DFT results

r2SCAN run on non-crystalline InGaZnO₄, In atom (with a share of the trapped electrons; neighbours O at 2.19 and 2.36 Å; nearest metal Zn at 3.13 Å; 3.46 Å from the defect) at interstitial H (charge -1; as a hydroxyl; nearest metals Zn at 2.4 Å, Ga at 2.7 Å, In at 2.8 Å, In at 2.9 Å and Zn at 3.3 Å) (remark: such values missed their lab check, which had only other elements; a learned potential made the glass; metals trap two of the electrons, and in HSE06 such forms are almost never as stable as charge +1; includes a lasting rearrangement of the glass) finished: C_Q (e²qQ/h) of ¹¹⁵In = -311 MHz, electric-field-gradient (EFG) asymmetry η = 0.71